Simulation summary

AlEt3 adsorbed on amorphous SiO2 with 4.1 OH per nm², coverage 0.69 per nm², intact
functional: r²SCAN+rVV10
remark: this method missed its lab check; one small patch, and a learned potential made the glass; counts from the monomer, though the vapour can be largely dimers; the surface is metastable, as it has a lower form; at best metastable, as a reacted form is lower in r2SCAN+rVV10
E_ads (negative for stable adsorption): -1.24 eV